[DFT (r2SCAN)] HKNO2P in R-3, (10-11) face, top layer O (out of O2N), then H, PNH, ON (out of O2N) and O, from the bulk band edges: ionization potential = 7.83 eV
[hybrid DFT (HSE06)] C16H12N2O5Pb in C2/c, (010) face, top layer 2 O, then 2 H, from the bulk band edges: ionization potential = 6.38 eV
[hybrid DFT (HSE06)] melilite-type Ba2Ge2MgO7, (101) face, top layer O (out of GeO), then Ba, 2 O, Ge (out of GeO) and MgO, from the bulk band edges: ionization potential = 6.89 eV
[DFT (r2SCAN)] rock-salt potassium hydride, (100) face, top layer KH, then KH, from the bulk band edges: ionization potential = 4.10 eV
[hybrid DFT (HSE06)] vacancy-ordered double perovskite rubidium hexachloropalladate in Fm-3m, (111) face, top layer RbCl3, then Pd, from the bulk band edges: ionization potential = 7.58 eV
[hybrid DFT (HSE06)] MgInBr3 in Pnma, (101) surface, ending in Br over In, from the bulk band edges: ionization potential = 6.34 eV
[hybrid DFT (HSE06)] ordered Sr0.5Ca0.5TiO3 in Pmc21, (100) face, top layer SrO, then O, from the bulk band edges: ionization potential = 4.38 eV
[r2SCAN+rVV10] CdSnSbP in Cc, (001) surface, ending in half a plane of SbP over CdSn, from the bulk band edges: ionization potential = 4.89 eV
[DFT (r2SCAN)] AlB3O7Sr in Cmme, (010) face, top layer B, then O, from the bulk band edges: ionization potential = 8.56 eV
[hybrid DFT (HSE06)] ternary skutterudite Rh2Ge3Se3 in R-3, (01-12) surface, ending in half a plane of Rh4Ge2Se2 over 2 Se, from the bulk band edges: ionization potential = 4.70 eV
[DFT (r2SCAN)] beta-lithium metatitanate, (001) face, top layer half a layer of Li, then 3 O, from the bulk band edges: ionization potential = 4.28 eV
[r2SCAN+rVV10] Te9V2 in C2/c, (11-1) face, top layer Te, then Te and Te, from the bulk band edges: ionization potential = 4.67 eV